Calculations on As on O's site in monoclinic HfO2 [P21/c] (threefold O site, charge +1, As relaxed off the site, like an interstitial beside a vacancy) with PBEsol yield a distance r(As–O) to the nearest O (counting atoms neighbouring As or its initial position) of 2.03 Å, an As–O stretching force constant for the nearest O among the neighbors of As and of its initial site of 4.7 eV/Å², an interatomic distance from As to its 2nd nearest O among the neighbours of As and of its original site of 2.43 Å, a spring constant for stretching between arsenic and the 2nd closest oxygen atom adjacent to it or to its initial position of 0.5 eV/Å², a distance r(As–Hf) to the nearest Hf (counting atoms neighbouring As or its initial position) of 2.49 Å and an As–Hf stretching force constant for the nearest Hf among the neighbors of As and of its initial site of 11.8 eV/Å².